First-principles data

According to r2SCAN+rVV10, the band of the Si-H stretch of SiH bonded to Ge and two Si (one mode per cell) at the reacting site after the step SiHCl3(g) → SiHCl2* + Cl* (at two bonded surface atoms (bare Ge and bare Ge)) on otherwise H-covered Si(110) (1.3 nm² cell) (remark: the product may have lower forms) has a harmonic wavenumber of 2183 1/cm, an anharmonic wavenumber estimated from a Morse potential of 2105 1/cm and an ω_harm (D in place of H) of 1570 1/cm.